DFT results

When the Mg_In–V_O pair in bixbyite In2O3 (charge +2, spin 1/2, on the In site with 6 O at a mean 2.19 Å, about C1 symmetry, nucleus: In with 6 O at 2.17 to 2.19 Å, 3.68 Å from the atom with the most spin) is calculated with PBEsol on HSE06 geometries (remark: the isotropic part lacks core polarization), the Fermi contact hyperfine parameter a of ¹¹⁵In is -51.8 MHz and the b(¹¹⁵In) (A∥ = a + 2b) is -0.97 MHz.